With r2SCAN, we obtain for ScZrBi in P4/nmm, No. 129 a formation energy of -0.60 eV/atom. With HSE06, we obtain for B8P6SbAs in Amm2, No. 38 a formation energy of -0.29 eV/atom. Calculations on MoRu3Si2 in P4/mmm with PET-OMAD-S (machine-learned potential) yield a formation energy of -0.52 eV/atom. Calculations on ordered Hg0.25Zn0.75S in Amm2, No. 38 with WC yield a formation energy of -0.76 eV/atom.